Simulation summary

zincblende BP, interstitial Co, net charge: +1, number of unpaired electrons: 2 / HSE06 (remark: from a small supercell, whose images affect the defect strongly) / distance from Co to B (the 4 nearest B) 2.04 Å / stretching force constant between Co and B (the 4 nearest B) 5.7 eV/Å² / distance from Co to P (the 6 nearest P) 2.34 Å / stretching force constant between Co and P (the 6 nearest P) 5.4 eV/Å²